First-principles data

Crystal, Space group, System, Method, Remark, Result
"H-passivated Si(001)-2×1, except at the reaction site, with a single subsurface Ga atom just below that site", -, "reaction Cl* + H* → HCl(g) (recombinative desorption) at the two atoms of one dimer (Si-Cl and Si-H), 2.36 nm² surface cell", r2SCAN+rVV10, -, Cl-H distance at the transition state (a bond that the reaction forms) 1.45 Å; Si-H distance at the transition state (a bond that the reaction breaks) 2.03 Å; Si-Cl distance at the transition state (a bond that the reaction breaks) 2.47 Å; lower bound on the transition state's imaginary frequency 463 cm-1
β-Si3N4(0001) with 6.0 OH and 6.0 NH per nm², -, "etch step (*N)2(*NH)Si(OH) + HCl(g) → (*N)2(*NH)SiCl + H2O(g) (HCl replacing OH), 1.50 nm² cell", HSE06-D3(BJ)//r2SCAN+rVV10 with a ωB97M-V cluster correction, "r2SCAN+rVV10 missed its lab check on barriers; a lower path may exist; the surface is metastable, as it has a lower form", activation barrier (from the adsorbed state) 1.86 eV; transition-state energy (relative to the separated reactants) 1.56 eV; reverse barrier (from the adsorbed products) 1.70 eV
reaction Ru(Me-amd)2(CO)2* → Ru(Me-amd)2(CO)* + CO* on Ru(0001) precovered with 12.6 Si per nm², -, "1.59 nm² cell, Me-amd: N,N'-dimethylacetamidinate", r2SCAN+rVV10//rev-vdW-DF2, the same calculation in rev-vdW-DF2 missed its lab check on clean surfaces' barriers; the surface itself rearranges; an adsorbed state may be short-lived; the layer has a lower arrangement that the search missed; the layer rearranges into a lower form than its reference; the search may have missed a lower arrangement of the layer; DFT didn't follow the whole path, activation barrier from the adsorbed reactant 0.22 eV
Ru-for-Pt substitution in a freestanding 1T-phase PtSe2 monolayer, -, -, r2SCAN+rVV10, such values missed their lab check, transition level above valence band (+1/0) -0.08 eV; transition level below conduction band (+1/0) 1.65 eV; transition level relative to the vacuum level (+1/0) -6.03 eV; transition level above valence band (0/-1) 0.98 eV; transition level below conduction band (0/-1) 0.60 eV; transition level relative to the vacuum level (0/-1) -4.97 eV
ordered Hf0.5Zr0.5O2, P2_1, "Hf-site Ti, ordered phase of the alloy", hybrid DFT (HSE06), this method missed its lab check on levels, emission width at 300 K (hole capture at charge -1) 0.68 eV
OH-terminated α-cristobalite SiO2(101) with 4.9 single Si-OH groups per nm², -, "band of the rock of CH3 bonded to N (mixed with the symmetric N-C stretch of CH3 bonded to N; the 5th highest in wavenumber of 5 such; one mode per cell) at the reacting site after the step O-H* + SiMe2(NMe2)2 → O-SiMe(NMe2)2* + CH4, cell area 1.6 nm²", DFT-PBEsol, such values missed their lab check in r2SCAN+rVV10; the product may have lower forms, harmonic wavenumber 997 cm-1
"amorphous multicomponent oxide with In, Ga and Zn cations in a mole ratio of 4:2:3", -, "Ga atom (neighbours O at 1.83, 1.88, 1.89 and 2.28 Å; nearest metal Zn at 2.83 Å; 1.8 Å from the defect) at an O vacancy (charge +1; the missing O was bonded to 1 In and 2 Ga; nearest metals Ga at 1.8 Å, In at 1.9 Å, Ga at 2.9 Å, In at 3.0 Å and Zn at 3.3 Å)", LAK on r2SCAN geometries, a learned potential made the glass; this form is never the stable one in HSE06, net s spin on the atom (in its PAW sphere) 0.033 electrons; net p spin on the atom (in its PAW sphere) 0.061 electrons; net d spin on the atom (in its PAW sphere) 0.013 electrons
coherent epitaxial Au layer on a one-monolayer-thick MoS2 sheet, -, -, r2SCAN+rVV10, -, biaxial misfit strain (positive if stretched) (against its own fcc (111)) 9.4 %
C3H3N2⁻ dissolved in water, -, "singlet; ligand, in any protonation state: imidazole", B3LYP-D4/C-PCM with no outer waters, -, highest harmonic wavenumber 3208 cm-1
"ZnO (wurtzite), Be content 41.7% of cation sites", -, "zero stress, single Zn28Be20O48 SQS, homogeneous polarization switching via the nonpolar h-BN-like phase", r2SCAN+rVV10, -, mean travel of the anions relative to the cations 1.189 Å; effective charge of an anion over its travel -1.98 e
clean (110) facet of W, -, "HfCl4 adsorbed on a full inhibitor layer of trimethoxy(phenyl)silane (bound by SiPh(OMe)3 → SiC9H13O3* + ½ H2; 1.3 per nm²), less one molecule per cell,, 1.48 nm² supercell", optB88-vdW//r2SCAN+rVV10, not checked against measurements, molecular adsorption energy (negative if bound) -2.77 eV
gaseous TiHCl3, -, name: trichlorohydridotitanium, binary-encounter-Bethe (BEB) theory on Hartree-Fock orbitals with an ωB97M-V threshold, not checked against measurements; Hartree-Fock's electronic state may differ from DFT's, total electron-impact ionization cross section at 12 eV 0.00335 Å²; total electron-impact ionization cross section at 15 eV 0.882 Å²; total electron-impact ionization cross section at 20 eV 4.06 Å²; total electron-impact ionization cross section at 30 eV 8.12 Å²; total electron-impact ionization cross section at 50 eV 11.4 Å²; total electron-impact ionization cross section at 70 eV 12.1 Å²
NO/(2×2)-O/Ir(111) with a quarter monolayer of fcc-site O, -, "coverage 0.98 × 10¹⁴ cm⁻², molecular state", r2SCAN+rVV10, -, deformation energy of the surface 0.39 eV; deformation energy of the adsorbate 0.00 eV; interaction energy of the deformed adsorbate and surface -2.64 eV; nonlocal dispersion term of the adsorption energy -0.18 eV; zero-point energy change on adsorption 0.09 eV; highest harmonic wavenumber of the adsorbate 1909 cm-1
glassy InGaZnO4, -, "O atom (neighbours Ga at 1.83 Å (which has 4 O), Ga at 1.90 Å (3 O), Zn at 1.93 Å (4 O); 3.5 Å from the defect) at an O vacancy holding one H (charge -1; as H on metal; the missing O was bonded to 2 Ga and 1 Zn; nearest metals Zn at 1.6 Å, Ga at 1.8 Å, Ga at 1.9 Å, Zn at 3.2 Å and In at 3.3 Å)", HSE06 on r2SCAN geometries, "such values missed their lab check; a learned potential made the glass; it may ionize in a larger cell; metals trap two of the electrons, and in HSE06 such forms are almost never as stable as charge +1", quadrupole coupling C_Q of ¹⁷O 4.27 MHz; field-gradient asymmetry η 0.25
clean TiN(100), -, "reaction [C5H7O2]* + Ru(EtCp)(dmpd) → dmpd* + [C5H7O2]Ru(EtCp)* (Ru(EtCp)(dmpd) = (2,4-dimethylpentadienyl)(ethylcyclopentadienyl)ruthenium) at a full inhibitor layer of acetylacetone (enol) (bound by Hacac → C5H7O2* + ½ H2; 3.4 per nm²), less one molecule per cell,, 1.78 nm² supercell, gas pressure 10 Pa", transition-state theory on r2SCAN+rVV10, "not checked against measurements; a structure isn't fully relaxed; from a constrained structure, not a true saddle; its electronic state is in doubt; the final products' energy is unknown; with estimated vibrations", "log10 of the net rate per site in s⁻¹, ignoring competing reactions (150 °C) -58.6; log10 of the net rate per site in s⁻¹, ignoring competing reactions (250 °C) -47.7; log10 of the net rate per site in s⁻¹, ignoring competing reactions (350 °C) -40.2"
a-Ta2O5 with an OH site density of 4.7 sites/nm², -, "(dimethylamino)trimethylsilane adsorbed, 1.27 nm² supercell", transition-state theory on r2SCAN+rVV10, not checked against measurements; one patch of a glass that a learned potential made; the slab has a lower form, Arrhenius activation energy of molecular desorption (250 °C) 1.19 eV; log10 of the prefactor of molecular desorption in s⁻¹ (250 °C) 20.0; log10 of the rate constant of molecular desorption in s⁻¹ (150 °C) 5.8; log10 of the rate constant of molecular desorption in s⁻¹ (250 °C) 8.5; log10 of the rate constant of molecular desorption in s⁻¹ (350 °C) 10.4; log10 of the rate constant of molecular desorption in s⁻¹ (450 °C) 11.7